Computed values

AgPtRu2 (R3m), (11-20) face, 6.8 Å thick; r2SCAN; near-Fermi-level density of states (DOS, window half-width ≈ 0.2 eV) 1.113 states/eV per atom
Al5Co6Nb (Cmmm), (010) face, 12.2 Å thick; r2SCAN; near-Fermi-level density of states (DOS, window half-width ≈ 0.2 eV) 0.434 states/eV per atom; spin polarisation in the vicinity of the Fermi level 37.45 %; largest atomic spin magnetic moment 0.876 μ_B